CrPt₅As [P4/mmm] / PET-OMat-S (machine-learned potential) / elastic stiffness constant C44: 61.79 GPa / Voigt-Reuss-Hill Poisson ratio ν_VRH: 0.344 / speed of sound (longitudinal, polycrystalline): 3.999 km/s / v_t (polycrystal): 1.948 km/s / Θ_D (elastic): 258.3 K
Au₇Ni₂ [P-31m] / EAM (force field) / elastic stiffness constant C44: 30.67 GPa / Voigt-Reuss-Hill Poisson ratio ν_VRH: 0.403 / speed of sound (longitudinal, polycrystalline): 3.481 km/s / v_t (polycrystal): 1.404 km/s / Θ_D (elastic): 188.6 K